Simulation summary

With r2SCAN+rVV10, we obtain for (0001)-oriented wurtzite Al0.67Sc0.33N between shorted (110)-oriented molybdenum electrodes (8 cation planes thick, ordered alloy with zigzag chains of the rarer cation, bcc Mo strained to fit the film, single domain, with In in place of all the outermost cations at its top interface, polarized toward the top interface) (remark: not checked against measurements; an interface reacted) a shift of the top interface's electron barrier from the stoichiometric interface's of -0.32 eV.
Calculations on the etch reaction ZrF4(s) + 3 Hacnac(g) → ZrF(acnac)3(g) + 3 HF(g) (acnac = 4-iminopent-2-en-2-olate) of crystalline ZrF4 [C2/c] with HSE06-D3(BJ)//r2SCAN+rVV10 (remark: only r2SCAN+rVV10 has a lab check's verdict) yield an overall reaction energy per atom removed of 2.70 eV.
With r2SCAN meta-GGA, we obtain for a v_O-In_Zn pair in wurtzite ZnO [P6_3mc] (total magnetic moment 0 μB for q = +3 and 1 μB for q = +2, metastable configuration at q = +2) (remark: one charge is never the lowest (negative U); the pair isn't bound at some charges; one vibration describes it poorly; one charge would lose its carrier to a band; from an extrapolated curve; such values missed their lab check) a Huang Rhys factor (charge +2, from the geometry of charge +3) of 83.
Calculations on v_S in zinc blende ZnS (charge +2, atom: S with 4 Zn at 2.25 to 2.38 Å, 3.8 Å from the defect) with r2SCAN meta-GGA yield a Bader charge of S (ground state) of -0.93 e and a change in the Bader charge of S (from the perfect crystal) of 0.01 e.
Calculations on an O atom (neighbours Zn at 1.82 Å (which has 3 O), Zn at 1.98 Å (4 O), Zn at 2.03 Å (4 O), Zn at 2.03 Å (4 O); 3.03 Å from the defect) at an O vacancy (charge +2; the missing O was bonded to 5 Zn; nearest metals Zn at 2.3 Å, Zn at 2.3 Å, Zn at 2.4 Å, Zn at 2.6 Å and Zn at 2.7 Å) in amorphous gallium zinc oxide with an atomic Ga:Zn ratio of 1:5 with r2SCAN meta-GGA (remark: such values missed their lab check; a learned potential made the glass; includes a lasting rearrangement of the glass) yield a quadrupole coupling C_Q of ¹⁷O of 3.19 MHz and a field-gradient asymmetry η of 0.22.
Calculations on an In atom (bonded to 6 O; 3.74 Å from the defect) at an O vacancy (charge +2; the missing O was bonded to 1 In and 2 Ga; nearest metals Ga at 2.6 Å, In at 2.7 Å, In at 2.9 Å, Ga at 2.9 Å and Ga at 3.5 Å) in amorphous In-Ga oxide (In:Ga = 2:1) with r2SCAN meta-GGA (remark: such values missed their lab check, which had only other elements; a learned potential made the glass; includes a lasting rearrangement of the glass) yield a quadrupole coupling C_Q of ¹¹⁵In of 158 MHz and a field-gradient asymmetry η of 0.81.
Calculations on N on Te's site next to a vacancy of Te in ZnTe [F-43m] (charge +1, Cs symmetry, local vibrational mode: the 6th highest of 6 found about its light atoms, mostly of atoms other than the defect's N, in a phonon gap) with r2SCAN meta-GGA (remark: its lab check passed, but had no case like this; the structure may be metastable in r2SCAN; further local modes may be missing) yield an isotope shift of the harmonic wavenumber (¹⁵N in place of ¹⁴N at the defect's N) of -0.1 cm-1.
With PBEsol ΔSCF on HSE06 geometries, we obtain for an O atom (bonded to 1 W at 1.78 Å and 1 Zn at 2.15 Å with an angle of 102°; bonded to the added W; 6.3 Å into the amorphous In3GaZn2O8 from the other interface) at W on In's site with added H (charge +3; spin moment 1 μB; 7.0 Å into the amorphous In3GaZn2O8 from the interface) in a stack of a-Al2O3/a-In3GaZn2O8 stack (remark: atoms' shifts narrowly missed their lab check; one small model of the interface; includes a wider rearrangement of the stack) an initial-state part of the O 1s shift (relative to the mean line inside the amorphous In3GaZn2O8 without the defect) of 1.69 eV and a final-state (screening) part of the O 1s shift (relative to the mean line inside the amorphous In3GaZn2O8 without the defect) of -0.61 eV.
With ωB97M-V/C-PCM//B3LYP-D4, we obtain for the aqueous cleavage of the Si-C bond of Si(OH)F2-CH2SiH3 (a cluster model of SiC or SiCO) by water (helped by NH3) (associative attack at 1 molar etchant, with 3 more water molecules included explicitly) (remark: this method missed its lab check) a Gibbs energy of the reactant complex relative to the separated reactants (25 °C) of 2.0 kJ/mol, a Gibbs energy of the first transition state relative to the separated reactants (Si-O forms and H transfer, 25 °C) of 44.6 kJ/mol, a Gibbs energy of the intermediate relative to the separated reactants (adduct, 25 °C) of -2.5 kJ/mol, a Gibbs energy of the second transition state relative to the separated reactants (Si-C breaks and H transfer, 25 °C) of 133.0 kJ/mol and a Gibbs energy of the product complex relative to the separated reactants (25 °C) of -90.3 kJ/mol.
With r2SCAN on HSE06 geometries, we obtain for Pt_i in wurtzite GaN [P6_3mc] (charge +1, spin 1/2, about C1 symmetry, nucleus: N with 3 Ga at 1.90 to 2.05 Å and 1 Pt at 1.97 Å, 1.97 Å from the atom with the most spin) (remark: in a test radical the isotropic part was over 25% off the all-electron value) an isotropic ¹⁴N hyperfine coupling a of 16.5 MHz and an axial ¹⁴N hyperfine coupling b (A∥ = a + 2b) of 12.4 MHz.
Calculations on amorphous Ga2O3 containing an H_i defect (180-atom supercell, sample 4) with HSE06 (relaxed in HSE06) + transition-state theory with r2SCAN prefactors (remark: a learned potential made the glass; the activation energy is too high, to judge by measurements) yield a log10 of the defect's diffusivity in cm²/s (at 100 °C, Fermi level at the conduction band minimum, with trapping at charge -1) of -20.5, a log10 of the defect's diffusivity in cm²/s (at 200 °C, Fermi level at the conduction band minimum, with trapping at charge -1) of -16.4 and a log10 of the defect's diffusivity in cm²/s (at 300 °C, Fermi level at the conduction band minimum, with trapping at charge -1) of -13.7.
With DFT (PBEsol), we obtain for a single Ir adatom at an A step (with a square microfacet) of Pt(111) (remark: functionals disagree on its spin) a distance to the nearest Pt atom (at the step's foot) of 2.53 Å, a Bader charge (at the step's foot) of 0.11 e and a magnitude of its Hirshfeld spin moment (at the step's foot) of 0.00 μB.
With transition-state theory on r2SCAN+rVV10, we obtain for a lone Co adatom on the Zr-alloyed Cu(111) surface, with Zr in 25% of top-layer sites (remark: not checked against measurements; the adatom is metastable, as it's lower once it enters or rearranges the surface; a lower route may have been missed; functionals disagree on its spin; the added element's arrangement is assumed; the prefactor is assumed, and may be tenfold off) a rate per path of exchange with a surface atom (25 °C) of 7.2 s⁻¹, a rate per path of exchange with a surface atom (100 °C) of 1700 s⁻¹, a rate per path of exchange with a surface atom (250 °C) of 840000 s⁻¹ and a rate per path of exchange with a surface atom (400 °C) of 2.6e+07 s⁻¹.
Calculations on an ordered monolayer of the sulfonic acid C18H38O3S (R-SO3H → RSO3* + ½ H2, R = octadecyl) on bare W(110) (3.54 molecules per nm², 1 per cell) with r2SCAN+rVV10 on rev-vdW-DF2 geometries (remark: not checked against measurements) yield a reaction energy per molecule (from the uncoated surface and the gas, negative if favourable) of -4.05 eV and a work function of the uncoated surface of 5.02 eV.
With RPBE//rev-vdW-DF2, we obtain for the reaction Ni(iPr-dad)2* → Ni(CH3CH(CH2)NCHCHNCH(CH3)CH3)(iPr-dad)* + H* on Al-terminated NiAl(100) (iPr-dad: 1,4-diisopropyl-1,4-diazabutadiene) an activation barrier from the adsorbed reactant of 1.19 eV and an energy of the transition state relative to the gas-phase reactant of 1.19 eV.
With HSE06 hybrid DFT, we obtain for Ga on Si's site next to Si on C's site in 4H-SiC [P63mc] (in its lowest form at each charge) (remark: the pair may not be bound; not checked against measurements) a change in formation energy at a hydrostatic volume change of -1.5% (charge -1, Fermi level at the valence band top) of 426 meV, a change in formation energy at a hydrostatic volume change of +1.5% (charge -1, Fermi level at the valence band top) of -417 meV, a change in formation energy at -2% biaxial strain in the (001) plane (charge -1, Fermi level at the valence band top) of 927 meV, a change in formation energy at +2% biaxial strain in the (001) plane (charge -1, Fermi level at the valence band top) of -1065 meV, a change in formation energy at -1% strain under uniaxial stress along [100] in the most favourable orientation (charge -1, Fermi level at the valence band top) of 121 meV and a change in formation energy at +1% strain under uniaxial stress along [100] in the most favourable orientation (charge -1, Fermi level at the valence band top) of -247 meV.
With DD-RSH-CAM, we obtain for Ar_i in tetragonal ordered In0.5Al0.5P [P-4m2] a distance from the Ar atom to its nearest neighbour, Al (charge +2) of 2.51 Å and a distance from the Ar atom to its nearest neighbour, Al (charge 0) of 2.58 Å.
Calculations on the reaction (EtCp)* + O* → cyclo[C(CHCH3)CHCHCHCH]* + OH* on Rh(100) with rev-vdW-DF2 (remark: not checked against measurements) yield a reaction energy (each species adsorbed separately) of -0.47 eV.
With DD-r2SCAN, we obtain for Ga on Si's site next to N on O's site in alpha-quartz SiO2 [P3221] (in its lowest form at each charge) (remark: the supercell may bias an open shell's anisotropy; depends on the cell's size; not checked against measurements) a lowest principal value of the elastic dipole (positive if it expands the crystal) (charge +1, Fermi level at the valence band top) of -21.4 eV, a middle principal value of the elastic dipole (positive if it expands the crystal) (charge +1, Fermi level at the valence band top) of 6.9 eV and a highest principal value of the elastic dipole (positive if it expands the crystal) (charge +1, Fermi level at the valence band top) of 12.2 eV.
With ωB97X-D3(BJ), we obtain for the ligand-exchange pathway from TaHF4 + AlH3 to TaH2F3 + AlH2F in the gas phase a reaction entropy at 298 K and 1 bar of 13.6 J/(mol K) and a zero-point contribution to the reaction enthalpy of 5.1 kJ/mol.
Calculations on a Bi-for-Al substitution in alpha-Al2O3 (q = +2, w/o free-carrier scattering, directional avg.) with r2SCAN + T-matrix and Boltzmann transport (remark: this method missed its lab check on dopants that give free carriers; the defect's scattering is probably a little low; may not be converged in the phonon mesh) yield a threshold defect concentration (lowering the lattice thermal conductivity at 300 K by 10%) of 1.1e+19 cm⁻³ and a threshold defect concentration (lowering the lattice thermal conductivity at 300 K by 50%) of 2e+20 cm⁻³.
Calculations on a v_Al-Mg_Al pair in wurtzite AlN (charge -1, spin 3/2, about Cs symmetry, nucleus: Al with 4 N at 1.83 to 1.90 Å, 3.88 Å from the atom with the most spin, mean of 2 alike) with DD-PBE0 on HSE06 geometries (remark: the isotropic part lacks core polarization) yield an isotropic ²⁷Al hyperfine coupling a of -7.42 MHz and an axial ²⁷Al hyperfine coupling b (A∥ = a + 2b) of 0.41 MHz.
With one-shot HSE06 on r2SCAN+rVV10 orbitals and geometries, we obtain for an unsupported (-111) nanosheet comprising 6 cationic layers of m-HfO2 (P21/c) (H2O coverage of 2 per face, 2 Gd in place of Hf and 1 missing O per 44 Å² cell, dopants in the second cation plane from the surface) (remark: the same calculation in r2SCAN+rVV10 missed its lab check) a segregation energy from the film's middle (negative if favorable) of -0.270 eV per Gd.
With r2SCAN meta-GGA, we obtain for an additional F atom in a-Ti47N33O20 (single cell, highest saddle point on the lowest-barrier percolation path, Ti neighbors at 1.93, 1.98 and 2.41 Å) (remark: a learned potential made the glass) a Bader charge of F of -0.80 e, a rough partial volume of F of 16.8 Å³, a change in the cell's magnetic moment on adding F of 0.50 μB and a largest displacement of a host atom (one of N) of 1.36 Å.